DFT results

transition-state theory on HSE06-D3(BJ)//r²SCAN+rVV10 gives the reaction SiHCl3(g) → SiCl3* + H* (dissociative adsorption) at the two atoms of one dimer (bare Si and bare Si) on bare Si(001)-2×1 surface (2.36 nm² surface cell) (remark: r2SCAN+rVV10 missed its lab check on barriers) a log10(k/s⁻¹) from the adsorbed state at 800 °C of 10.7 and a log10(k/s⁻¹) from the adsorbed state at 1000 °C of 10.9.